Computed values

tetragonal UPS(100) surface (space group #129), thickness t = 5.6 Å by PBEsol+SOC => WF 3.6 eV
VMoC (space group P3m1) by DFT-HSE06 => density of electronic states g(E) within roughly 0.4 eV on either side of the Fermi level 0.396 states/eV per atom
chalcopyrite silver aluminum telluride, Pb substituting for Ag (Pb_Ag), site fraction 1/8 by r²SCAN+rVV10 (remark: doubtful: it includes the strain energy of another functional's geometry) => substitution energy E_sub 1.9 eV
tetragonal Sn4CdSe5(001) surface (space group #139), thickness t = 14.7 Å by SCAN+rVV10 => WF 4.3 eV
monoclinic Ga2In4P5As (space group #6) by DFT-HSE06 => computed largest Eg near the Fermi energy 1.313 eV, computed E_LUMO − E_HOMO 1.313 eV
monoclinic ordered PtS1.5Se0.5 (space group #12), two-dimensional structure, 1 layer thick by DFT (LDA) => computed minimum direct energy gap 1.660 eV
tetragonal AlFrGe (space group #129) by DFT-HSE06 (remark: doubtful) => density of electronic states g(E) within roughly 0.4 eV on either side of the Fermi level 0.098 states/eV per atom
trigonal Mg2SrAs2(10-11) surface (space group #164), thickness t = 10.1 Å by DFT (LDA) => computed band-gap energy 1.5 eV
orthorhombic Co2Fe3Mn (space group #65) by PET-OMat-S (machine-learned potential) (remark: without LO-TO splitting) => ω_max(Γ) 298 cm^-1
trigonal RhNbBaO6 (space group #149) by DFT (LDA) (remark: doubtful: it includes the strain energy of another functional's geometry) => heat of formation -2.3 eV per atom
LaNbO4 (space group Cmc21), (110) surface, 7.6 Å film by DFT-r2SCAN => electron affinity (EA) 2.0 eV
AlTaS4 (space group P2/m) by rev-vdW-DF2 => density of electronic states g(E) within roughly 0.4 eV on either side of the Fermi level 0.155 states/eV per atom
rhombohedral HfSeH2 (space group #166) by r²SCAN+D3(BJ) => electron effective mass 0.50 m0
NbV2Mo (space group P4/mmm) by DFT-r2SCAN => lattice constant a 3.088 Å, unit cell dimension c 6.281 Å, density ρ 8.060 g/cm³, nearest-neighbor distance averaged over all atoms 2.668 Å, shortest interatomic distance d_min 2.645 Å
rhombohedral BiTlLiCs (space group #160), neutral native Bi interstitial (Bi_i), 32-atom supercell, elemental reference states by DFT-HSE06 (remark: doubtful: it includes the strain energy of another functional's geometry) => formation energy 1.0 eV
Al2Se3 (space group Imm2), (110) surface, 7.3 Å film by HSE03 => valence band maximum below the vacuum level 6.8 eV
orthorhombic Sn2Al2La3(100) surface (space group #71), thickness t = 8.8 Å by HSEsol (remark: doubtful: it includes the strain energy of another functional's geometry) => surface energy γ 1.2 J m⁻²
orthorhombic Pb2SnFe2V (space group #38) by DFT-PBEsol => atomic volume 19 Å3/atom
cubic tin telluride, S substituting for Te (S_Te), site fraction 1/16 by DFT-PBEsol (remark: doubtful) => substitution energy E_sub -0.1 eV
Sr2Rh4ZnSn3 (space group P-4m2) by PET-OMat-S (machine-learned potential) => heat of formation -0.6 eV per atom
Zr2TiGeO8 (space group C2/m), neutral Zr vacancy, 36-atom cell by vdW-DF-cx (remark: doubtful) => computed largest Eg near the Fermi energy 1.805 eV
tetragonal ZnAg5Mg (space group #123), neutral Ag vacancy (V_Ag) (12-fold site), 28-atom simulation cell by DFT-HSE06 => density of electronic states g(E) within roughly 0.4 eV on either side of the Fermi level 0.281 states/eV per atom
La3Cu (space group Imm2), neutral Cu vacancy, 36-atom cell, La-rich by DFT-PBEsol => formation energy 0.5 eV
tetragonal PdTa (space group #129), Pt substituting for Pd (Pt_Pd), site fraction 1/16 by DFT-PBEsol => density of electronic states g(E) within roughly 0.4 eV on either side of the Fermi level 0.596 states/eV per atom
tetragonal Nb8CN4 (space group #123), P substituting for N (P_N), 25% P doping by DFT-r2SCAN => density of electronic states g(E) within roughly 0.4 eV on either side of the Fermi level 0.614 states/eV per atom
Ra2CaBi2 (space group Cc), Cs substituting for Ra (5-fold site), 1 in 12 by DFT-PBEsol => computed largest Eg near the Fermi energy 0.597 eV, computed E_LUMO − E_HOMO 0.000 eV
orthorhombic Hg4CdSe3STe (space group #20) by Stillinger-Weber (force field) => S-wave velocity of the polycrystalline material 1.609 km/s, θD from elastic constants 176.0 K
triclinic Pd4RbK7S4Se4 (space group #1) by DFT-r2SCAN => density ρ 3.927 g/cm³, nearest-neighbor distance averaged over all atoms 2.766 Å, lattice constant a 8.186 Å, b lattice parameter 8.197 Å, unit cell dimension c 8.211 Å, mean interatomic distance between rubidium and its 11 nearest neighbouring atoms 3.493 Å
tetragonal Ir5TiSc4(110) surface (space group #123), thickness t = 4.4 Å by DFT (LDA) => WF 3.9 eV
orthorhombic VTiO4 (space group #30) by DFT-PBEsol => density of electronic states g(E) within roughly 0.4 eV on either side of the Fermi level 0.419 states/eV per atom, spin polarisation near the Fermi level 91.12 %, largest atomic spin magnetic moment 0.785 μB
B19 IrW(001) surface, thickness t = 9.6 Å by DFT-PBEsol => density of electronic states g(E) within roughly 0.2 eV on either side of the Fermi level 0.848 states/eV per atom
W2STe3 (space group Pm), sheet, 1 layer by DFT (LDA) (remark: doubtful) => valence band maximum below the vacuum level 4.9 eV